Computed values

| crystal | system | theory | isotropic ¹¹B hyperfine coupling a [MHz] | axial ¹¹B hyperfine coupling b (A∥ = a + 2b) [MHz] | quadrupole coupling eQVzz/h of ¹¹B [MHz] | net spin on the atom (in its Voronoi cell) [electrons] |
|---|---|---|---|---|---|---|
| hexagonal boron nitride | (B(N) + Al(B)) complex, at the measured lattice, charge -1, spin 1/2, about Cs symmetry, nucleus: B with 2 N at 1.46 Å and 1 B at 1.62 Å, 1.62 Å from the atom with the most spin, mean of 2 alike | PBEsol on HSE06 geometries | -11.6 | 4.05 | 4.02 | 0.054 |